ωB97X-D3(BJ) run on gaseous Hf(MeCp)2Me⁻, singlet, anion of: methylbis(methylcyclopentadienyl)hafnium finished: shortest Hf–C bond length (central atom to ligand) = 2.332 angstrom, longest center-to-ligand Hf–C distance = 2.557 angstrom, C-Hf-MeCp angle = 110 degrees, MeCp-Hf-MeCp angle = 140 degrees
r²SCAN+rVV10 run on single Hf atom on free-standing graphene with a divacancy, 4 rim atoms replaced by N and O in turn, in the ground-state configuration finished: minimum Hf–C distance = 2.12 angstrom